DFT results

We ran rev-vdW-DF2//r²SCAN+rVV10 on the reaction ZrCp(NMe2)3 → Zr(C5H5)(NMe2)2* + NMe2* (ZrCp(NMe2)3 = (cyclopentadienyl)tris(dimethylamido)zirconium) at a full inhibitor layer of butanethiol (bound by BuSH → C4H9S* + ½ H2; 6.1 per nm²) on bare W(110) surface (lateral cell area: 1.48 nm²) (remark: not checked against measurements; a surface atom is drawn up, over an unknown barrier; from a constrained structure, not a true saddle) and found that its transition-state energy (relative to the separated reactants) is 9.66 eV, its activation barrier (from the adsorbed state) is 10.10 eV and its shift of the transition-state energy by the inhibitor (inhibited less uninhibited surface, each at its best site) is 12.33 eV.

When the reaction O-H* + Hf(NMe2)4 → O-Hf(NMe2)3* + HNMe2 (Hf(NMe2)4 = tetrakis(dimethylamido)hafnium) at a full inhibitor layer of 1,2-ethanedithiol (bound by ethanedithiol + OH* → C2H5S2* + H2O; 3.3 per nm²), less one molecule per cell, on amorphous HfO2 with 6.7 OH per nm² (1.19 nm² cell) is calculated with rev-vdW-DF2//r²SCAN+rVV10 (remark: not checked against measurements; from a constrained structure, not a true saddle; one patch of a glass that a learned potential made), the transition-state energy (relative to the separated reactants) is -1.31 eV and the shift of the transition-state energy by the inhibitor (inhibited less uninhibited surface, each at its best site) is 0.36 eV.

We ran optB88-vdW//r²SCAN+rVV10 on the reaction [C4H9S]* + Ta(NtBu)(NMe2)3 → NMe2* + [C4H9S]Ta(NtBu)(NMe2)2 (Ta(NtBu)(NMe2)3 = (tert-butylimido)tris(dimethylamido)tantalum) at a full inhibitor layer of butanethiol (bound by BuSH → C4H9S* + ½ H2; 5.7 per nm²) on bare Ru(0001) surface (lateral cell area: 1.57 nm²) (remark: not checked against measurements; a surface atom is drawn up, over an unknown barrier; from a constrained structure, not a true saddle) and found that its transition-state energy (relative to the separated reactants) is 7.82 eV and its activation barrier (from the adsorbed state) is 8.80 eV.

We ran rev-vdW-DF2//r²SCAN+rVV10 on the reaction O-H* + LaCp3 → O-La(C5H5)2* + CpH (LaCp3 = tris(cyclopentadienyl)lanthanum) at a full inhibitor layer of (dimethylamino)trimethylsilane (bound by SiMe3(NMe2) + H* → SiC3H9* + C2H7N; 2.8 per nm²), less one molecule per cell, on amorphous SiO2 with 4.1×10¹⁴ OH/cm² (lateral cell area: 1.45 nm²) (remark: not checked against measurements; one patch of a glass that a learned potential made; the slab has a lower form) and found that its transition-state energy (relative to the separated reactants) is -0.12 eV, its activation barrier (from the adsorbed state) is 0.71 eV, its shift of the transition-state energy by the inhibitor (inhibited less uninhibited surface, each at its best site) is 0.61 eV, its reaction energy (from the separated reactants to the adsorbed products) is -0.52 eV and its reaction energy (from the separated reactants to the separated products) is -0.33 eV.

We ran rev-vdW-DF2//r²SCAN+rVV10 on the reaction [C4H9S]* + AlH3(NMe3) → H* + [C4H9S]AlH2(NMe3) (AlH3(NMe3) = trihydrido(trimethylamine)aluminium) at a full inhibitor layer of butanethiol (bound by BuSH → C4H9S* + ½ H2; 5.6 per nm²) on clean TiN (100) facet (lateral cell area: 1.78 nm²) (remark: not checked against measurements; a higher saddle may lie on the way; from a constrained structure, not a true saddle; the reference layer relaxed to a lower form; the top is only an upper limit; the top may be a constrained point on the way into the layer) and found that its transition-state energy (relative to the separated reactants) is 1.82 eV.

We ran optB88-vdW//r²SCAN+rVV10 on the reaction O-H* + GaCl3 → O-GaCl2* + HCl at a full inhibitor layer of aniline (bound by aniline + OH* → C6H6N* + H2O; 4.5 per nm²), less one molecule per cell, on amorphous Al2O3 with 7.2×10¹⁴ OH/cm² (lateral cell area: 1.11 nm²) (remark: not checked against measurements; one patch of a glass that a learned potential made; the slab has a lower form) and found that its transition-state energy (relative to the separated reactants) is -0.29 eV, its activation barrier (from the adsorbed state) is 0.97 eV, its shift of the transition-state energy by the inhibitor (inhibited less uninhibited surface, each at its best site) is 0.50 eV, its reaction energy (from the separated reactants to the adsorbed products) is -0.69 eV and its reaction energy (from the separated reactants to the separated products) is -0.24 eV.

When the reaction Hf(NMe2)4 → Hf(NMe2)3* + NMe2* (Hf(NMe2)4 = tetrakis(dimethylamido)hafnium) at a full inhibitor layer of butyltrihydroxysilane (bound by Si(nBu)(OH)3 → SiC4H11O3* + ½ H2; 5.4 per nm²) on bare Cu(111) surface (lateral cell area: 1.48 nm²) is calculated with optB88-vdW//r²SCAN+rVV10 (remark: not checked against measurements; a surface atom is drawn up, over an unknown barrier; from a constrained structure, not a true saddle; its electronic state is in doubt; the reference layer relaxed to a lower form), the transition-state energy (relative to the separated reactants) is 2.79 eV and the activation barrier (from the adsorbed state) is 3.51 eV.

We ran optB88-vdW//r²SCAN+rVV10 on the reaction Ru(tmm)(CO)3 → C7H5O3Ru* + H* (by C-H scission, and then H2O leaves to the gas; Ru(tmm)(CO)3 = tricarbonyl(trimethylenemethane)ruthenium) at a full inhibitor layer of 3-hexyne (bound by hexyne + H* → C6H11*; 2.8 per nm²) on wurtzite CoO(0001) with 5.7 bridging OH per nm² (a model of cobalt's native oxide) (1.40 nm² cell) (remark: not checked against measurements; an unconfirmed saddle; this method nearly closes the oxide's gap) and found that its transition-state energy (relative to the separated reactants) is 2.08 eV, its activation barrier (from the adsorbed state) is 2.59 eV and its shift of the transition-state energy by the inhibitor (inhibited less uninhibited surface, each at its best site) is 1.88 eV.

When the reaction [C4H9S]* + HfCl4 → Cl* + [C4H9S]HfCl3 at a full inhibitor layer of butanethiol (bound by BuSH → C4H9S* + ½ H2; 7.0 per nm²) on bare Rh(111) surface (lateral cell area: 0.99 nm²) is calculated with r²SCAN+rVV10 (remark: not checked against measurements; an inhibitor lifts off the surface, over an unknown barrier; from a constrained structure, not a true saddle; r2SCAN+rVV10's magnetism here may be an artefact), the transition-state energy (relative to the separated reactants) is 3.37 eV and the activation barrier (from the adsorbed state) is 3.68 eV.

We ran r²SCAN+rVV10 on the reaction InCp → C5H4In* + H* (by C-H scission; InCp = (cyclopentadienyl)indium) at a full inhibitor layer of (dimethylamino)trimethylsilane (bound by SiMe3(NMe2) → SiC5H14N* + ½ H2; 2.0 per nm²) on bare Mo(110) surface (lateral cell area: 1.54 nm²) (remark: not checked against measurements; a higher saddle may lie on the way; the inhibitors move aside, over an unknown barrier; the top may be a constrained point on the way into the layer) and found that its transition-state energy (relative to the separated reactants) is -0.05 eV and its shift of the transition-state energy by the inhibitor (inhibited less uninhibited surface, each at its best site) is 2.33 eV.

We ran optB88-vdW//r²SCAN+rVV10 on the reaction Ru(EtCp)2 → C14H17Ru* + H* (by C-H scission, and then H2O leaves to the gas; Ru(EtCp)2 = bis(ethylcyclopentadienyl)ruthenium) at a full inhibitor layer of 3-hexyne (bound by hexyne + H* → C6H11*; 2.7 per nm²), less one molecule per cell, on Mo native oxide, modeled as a-MoO3 with 4.1 OH/nm² (lateral cell area: 1.46 nm²) (remark: not checked against measurements; from a constrained structure, not a true saddle; its electronic state is in doubt; one patch of a glass that a learned potential made) and found that its transition-state energy (relative to the separated reactants) is 0.34 eV, its activation barrier (from the adsorbed state) is 1.44 eV and its shift of the transition-state energy by the inhibitor (inhibited less uninhibited surface, each at its best site) is 0.46 eV.

We ran r²SCAN+rVV10 on the reaction [C6H6N]* + Ru(tmm)(CO)3 → [C6H6N]Ru(tmm)(CO)2* + CO (Ru(tmm)(CO)3 = tricarbonyl(trimethylenemethane)ruthenium) at a full inhibitor layer of aniline (bound by aniline + OH* → C6H6N* + H2O; 4.3 per nm²), less one molecule per cell, on amorphous InGaZnO4 with 6.9×10¹⁴ OH/cm² (lateral cell area: 1.16 nm²) (remark: not checked against measurements; a higher saddle may lie on the way; a spectator ligand has slipped on or left its metal; one patch of a glass that a learned potential made; the slab has a lower form) and found that its transition-state energy (relative to the separated reactants) is 2.63 eV and its activation barrier (from the adsorbed state) is 3.33 eV.

When the reaction O-H* + HfCl4 → O-HfCl3* + HCl at a full inhibitor layer of butylphosphonic acid (bound by BuPO3H2 + OH* → PC4H10O3* + H2O; 1.4 per nm²) on amorphous WO3 with 4.1 OH/nm² (model of the native oxide on W) (lateral cell area: 1.46 nm²) is calculated with HSE06-D3(BJ)//r²SCAN+rVV10 (remark: not checked against measurements; one patch of a glass that a learned potential made), the transition-state energy (relative to the separated reactants) is -0.52 eV, the activation barrier (from the adsorbed state) is 0.77 eV, the shift of the transition-state energy by the inhibitor (inhibited less uninhibited surface, each at its best site) is 0.35 eV, the reaction energy (from the separated reactants to the adsorbed products) is -1.26 eV and the reaction energy (from the separated reactants to the separated products) is -0.87 eV.

When the reaction MoOCl4 → MoOCl3* + Cl* (opening one of the surface's Si-Ge bonds) on Si0.5Ge0.5(100) with OH on each dimer's Si and H on its Ge, on alternate sides of the row (lateral cell area: 1.22 nm²) is calculated with HSE06-D3(BJ)//r²SCAN+rVV10 (remark: r2SCAN+rVV10 missed its lab check on barriers; a lower path may exist; one random arrangement of the alloy; the saddle covers only part of the step; the saddle may be that of another motion), the transition-state energy (relative to the separated reactants) is -0.94 eV.

We ran r²SCAN+rVV10 on the reaction Ru(EtCp)2 → C14H17Ru* + H* (by C-H scission; Ru(EtCp)2 = bis(ethylcyclopentadienyl)ruthenium) at a full inhibitor layer of aniline (bound by aniline → C6H6N* + ½ H2; 4.3 per nm²), less one molecule per cell, on clean NiAl (110) facet (lateral cell area: 0.92 nm²) (remark: not checked against measurements) and found that its transition-state energy (relative to the separated reactants) is 1.15 eV, its shift of the transition-state energy by the inhibitor (inhibited less uninhibited surface, each at its best site) is 1.30 eV and its reaction energy (from the separated reactants to the adsorbed products) is -0.13 eV.

We ran r²SCAN+rVV10 on the reaction Ta(NMe2)5 → Ta(NMe2)4* + NMe2* (Ta(NMe2)5 = pentakis(dimethylamido)tantalum) at a full inhibitor layer of acetic acid (bound by AcOH → C2H3O2* + ½ H2; 5.2 per nm²), less one molecule per cell, on bare TaN(100) (cubic, distorted) (lateral cell area: 1.54 nm²) (remark: not checked against measurements; from a constrained structure, not a true saddle; the ideal slab's distortion is peculiar to this cell) and found that its transition-state energy (relative to the separated reactants) is 0.44 eV, its activation barrier (from the adsorbed state) is 1.65 eV and its shift of the transition-state energy by the inhibitor (inhibited less uninhibited surface, each at its best site) is 3.17 eV.